First-principles data

Formula	Case	Theory	Remark	Result
initially bare amorphous InGaZnO4 slab with 6.0 O/nm² removed and 2 Cl added in place of each	1.16 nm² slab cell	r²SCAN+rVV10	a rebuilt layer, which a real surface needn't reach; from a provisional projection; one patch of a glass that a learned potential made	pre-modification mean ICOHP of the back bonds to O that survive, at surface In that becomes bonded to 1 added Cl -4.15 eV; final-state average ICOHP of the unbroken back bonds to O of surface In atoms having 1 added Cl neighbors -4.14 eV
initially bare monoclinic HfO2(-111), after replacing 1.5 O per nm² by 2 Cl each	1.31 nm² cell	r²SCAN+rVV10	from a provisional projection	pre-modification mean ICOHP of the back bonds to O that survive, at surface Hf that becomes bonded to 1 added Cl -4.36 eV; final-state average ICOHP of the unbroken back bonds to O of surface Hf atoms having 1 added Cl neighbors -4.40 eV